Simulation summary

At the HSE06 level, a complex of a La vacancy defect and N at the O position (Vac_La–N_O) in hexagonal La2O3 (P-3m1) (charge -3, spin 1/2, on the O site with 6 La at a mean 2.73 Å, about C1 symmetry, nucleus: La with 6 O at 2.28 to 2.84 Å and 1 N at 2.73 Å, 2.73 Å from the atom with the most spin, mean of 2 alike) (remark: the isotropic part lacks core polarization) shows an isotropic hyperfine constant a_iso of ¹³⁹La of -15.7 MHz and a b(¹³⁹La) (A∥ = a_iso + 2b) of 3.08 MHz.